Simulation summary

FeCo3 [I4/mmm]
functional: DFT-PBEsol
remark: without LO-TO splitting
ω_max(Γ): 313 cm-1

Ga2Al4N3P3 [P3m1], In at the Ga position (4-fold site), 1 out of 8
functional: vdW-DF3-opt1
substitution energy E_sub: 1.23 eV

CaO2 (calcium dioxide) [Pna21], (100) slab, d_slab = 3.5 Å
functional: DFT-r2SCAN
calculated electronic band gap: 3.43 eV

HfTiTa2Ge2 [I4mm], Pb substituting for Ta, 1 in 10
functional: SOGGA
remark: doubtful: it includes the strain energy of another functional's geometry
substitution energy E_sub: 2.76 eV

CoAg [R-3m], Mn at the Co position, 1 out of 16
functional: DFT-r2SCAN
density of electronic states g(E) within roughly 0.4 eV on either side of the Fermi level: 0.574 states/eV per atom
DOS spin polarization near E_F: -54.50 %
net magnetic moment of the simulation cell (spin only): 31.42 Bohr magnetons
highest spin moment of any atom: 3.931 Bohr magnetons

CsVN2 [Fd-3m]
functional: DFT-HSE06
m_e*: 0.28 m₀

Li2UN2 [P-3m1]
functional: BLYP
density of electronic states g(E) within roughly 0.4 eV on either side of the Fermi level: 0.792 states/eV per atom
DOS spin polarization near E_F: 55.23 %
highest spin moment of any atom: 1.741 Bohr magnetons

CaBiBS4 [C2/m]
functional: r2SCAN+D3(BJ)
remark: doubtful
m_e*: 0.44 m₀

Zr2InN [P21/m], C substituting for N, 1 in 8
functional: HISS
density of electronic states g(E) within roughly 0.4 eV on either side of the Fermi level: 0.406 states/eV per atom

V2Rh3 [Immm], (110) slab, d_slab = 6.5 Å
functional: DFT-HSE06
remark: doubtful: it includes the strain energy of another functional's geometry
surface energy per unit area: 2.24 J/m^2

ReW2Ni12 [I4/m]
functional: MACE-MPA-0 (machine-learned potential)
Hill-averaged shear modulus G_H: 105.8 GPa
Young's modulus (Voigt–Reuss–Hill average): 276.3 GPa
C11: 340.2 GPa
C12: 168.8 GPa
C13: 196.9 GPa
C33: 330.9 GPa

Ir3Co11 [P-6m2], Au at the Co position (site 5 of 6), doped with 9.09% gold
functional: DFT-PBEsol
lattice parameter a: 2.604 Å
cell length c: 28.48 Å
⟨d_NN⟩ (dopant site, 12-fold coordination): 2.676 Å
change in average atomic volume: 4.427 %

Au2GaSb [I-42d]
functional: rMS-RPBEl
remark: doubtful: it includes the strain energy of another functional's geometry
ΔE_f: -0.09 eV per atom

In8TeSeS2 [Cm]
functional: DFT-HSE06
density of electronic states g(E) within roughly 0.4 eV on either side of the Fermi level: 0.220 states/eV per atom

BaGe7P12 [R-3], Te at the P position (site 1 of 2), 1 out of 24
functional: DFT-HSE06
remark: doubtful: it includes the strain energy of another functional's geometry
substitution energy E_sub: 1.62 eV

VMoNbS6, neutral S vacancy (next to 1 Mo and 2 Nb) in a sheet, 27-atom cell
functional: HISS
remark: doubtful
CBM depth below vacuum: 6.06 eV

SbGaTe3 [P-1], neutral Te-site vacancy (site 1 of 3), supercell of 30 atoms
functional: DFT (LDA)
calculated largest spacing between adjacent energy levels near the Fermi level: 0.324 eV
calculated HOMO-LUMO gap: 0.324 eV

Ni3In4 [C2/m], (001) slab, d_slab = 9.8 Å
functional: BLYP
density of electronic states g(E) within roughly 0.2 eV on either side of the Fermi level: 0.609 states/eV per atom

NbSeTe [R3m]
functional: rVV10
min. optical phonon freq. at Γ (imag. as negative): 103.2 cm-1

Ta2N (tantalum heminitride) [P-31m], Cd at the Ta position, 1 out of 18
functional: DFT-r2SCAN
lattice parameter a: 5.316 Å
cell length c: 4.932 Å
⟨d_NN⟩ (dopant site, 3-fold coordination): 2.386 Å
change in average atomic volume: 1.149 %

Sr2TiMnSe6 [P-3m1]
functional: PBEsol+DMFT
largest long-lived d-shell local moment in the paramagnetic state: 2.956 Bohr magnetons
highest instantaneous on-site magnetic moment of the d electrons: 3.226 Bohr magnetons

Na5CuO2Te [P4/mmm], I at the Te position, 1 out of 4
functional: N12
remark: doubtful: it includes the strain energy of another functional's geometry
substitution energy E_sub: 0.42 eV

Cd4Pt4SiGe3 [Pm]
functional: PET-OMAD-S (machine-learned potential)
remark: doubtful: it relaxed to a cell whose proportions differ from the given one's by over 8%
Hill-averaged shear modulus G_H: 27.83 GPa
Young's modulus (Voigt–Reuss–Hill average): 77.55 GPa
maximum phonon frequency at Γ (simulation cell): 315.4 cm-1
energy of mixing ΔE_mix (reference states: CdPtSi and CdPtGe, both in space group Pnma): -0.807 meV atom⁻¹
Hill-averaged Poisson ratio: 0.393
longitudinal sound velocity v_l (polycrystalline): 3.651 km/s

beta-plumbic oxide [P42/mnm]
functional: DFT-r2SCAN
ΔE_f: -1.00 eV per atom
experimental value: formation enthalpy = -277.4 kJ/mol (tetragonal, 298 K)

Sc2IrCu [Fm-3m], W at the Sc position, 1 out of 16
functional: DFT (LDA)
density of electronic states g(E) within roughly 0.4 eV on either side of the Fermi level: 0.656 states/eV per atom

vacancy-ordered double perovskite Rb2SnBr6 [Fm-3m]
functional: MACE-MPA-0+D3(BJ) (machine-learned potential)
ΔE_f: -1.54 eV per atom

Ba5Ta4O15 [P-3m1]
functional: DFT-HSE06
calculated largest spacing between adjacent energy levels near the Fermi level: 4.589 eV
calculated HOMO-LUMO gap: 4.589 eV
experimental value: band gap = 4.06 eV (undoped)

Y5PtTe4 [I4/mmm], (110) slab, d_slab = 6.0 Å
functional: DFT-r2SCAN
average nearest-neighbor distance ⟨d_NN⟩: 2.943 Å
distance between the top and bottom atomic planes of the slab: 3.775 Å
shortest interatomic distance d_min: 2.628 Å

Mn2Co3Ge [P-3m1], (10-10) slab, d_slab = 3.5 Å
functional: DFT-r2SCAN
net magnetization: 2.06 Bohr magnetons per atom

AuPb3 [I-42m]
functional: MS-B86bl
density of electronic states g(E) within roughly 0.4 eV on either side of the Fermi level: 0.459 states/eV per atom

RuIrO4 [Cmmm], N at the O position (next to 2 Ir and 1 Ru), 1 out of 16
functional: DFT-HSE06
density of electronic states g(E) within roughly 0.4 eV on either side of the Fermi level: 0.270 states/eV per atom

Cs2TcBr6 [Fm-3m], (110) surface, 11.1 Å film
functional: optB88-vdW
density of electronic states g(E) within roughly 0.2 eV on either side of the Fermi level: 1.605 states/eV per atom